A Sb atom occupying a Ge lattice site in δ-germanium disulphide (space group I4₁/acd, no. 142) was studied in DFT-HSE06, where its transition level ε(1+/0) measured from the VBM equals 1.86 eV, its transition level ε(1+/0) measured down from the CBM equals 1.49 eV, its transition level ε(0/1−) measured from the VBM equals 2.08 eV and its transition level ε(0/1−) measured down from the CBM equals 1.28 eV.

Within DFT-r2SCAN, the AlZn₃Ca₃(001) surface (space group Cmcm, no. 63) (outermost layer Ca, subsurface Zn) is found to have a work function φ of 2.59 eV.

O migration by the vacancy mechanism in SiC (space group P63mc) (4H, on C's site, paired with a vacancy of C, charge +2) was studied in DFT-HSE06, where its E_m in the (0 0 1) plane equals 4.22 eV and its maximum saddle-point energy of jumps in which the solute moves equals 2.40 eV.

Within r2SCAN with HSE06 band edges, a Cl atom occupying an O lattice site in lithium niobite (space group P6₃/mmc, no. 194) is found to have an emission bandwidth at 300 K for hole capture by a center of charge 0 of 0.34 eV.

Within DFT-HSE06, a random alloy of ZrSe1.939O0.061 (space group P-3m1) (remark: The cell didn't keep the structure that is given, since its atoms moved up to 0.9 Å from their sites, so its values are those of a distorted form) is found to have a computed fundamental gap including spin–orbit effects of 0.92 eV and a computed minimum direct band gap over the sampled k-points of 2.17 eV.

Within DFT-r2SCAN, the (100) surface of Bi6Cr2O15 (space group Ccc2) (ending in half a plane of O over O and O) is found to have a surface energy per unit area of 0.66 J m⁻².

Within DFT-HSE06, a S atom occupying a N lattice site in sinoite (disilicon dinitride oxide) is found to have a transition level ε(1+/1−) measured from the VBM of 4.60 eV, a transition level ε(1+/1−) measured down from the CBM of 1.98 eV, a transition level ε(1−/2−) measured from the VBM of 5.61 eV, a transition level ε(1−/2−) measured down from the CBM of 0.98 eV, a transition level ε(2−/3−) measured from the VBM of 5.62 eV and a transition level ε(2−/3−) measured down from the CBM of 0.97 eV.

Within DFT-r2SCAN, the AuAgTa(100) surface (space group P4/nmm, no. 129) (outermost layer AuAgTa, subsurface AuAgTa) is found to have a work function φ of 4.24 eV.